crystal  case  theory  remark  C_Q (e²qQ/h) of ¹⁷O [MHz]  quadrupolar asymmetry
underdense amorphous InGaZnO4 of density 4.75 g/cm³  O atom (bonded to 1 In, 1 Ga and 1 Zn; 3.99 Å from the defect) at interstitial H (charge +1; as a hydroxyl; nearest metals Ga at 2.4 Å, Ga at 2.6 Å, Zn at 2.7 Å, Zn at 2.9 Å and In at 3.2 Å)  r2SCAN  such values missed their lab check; a learned potential made the glass  4.47  0.89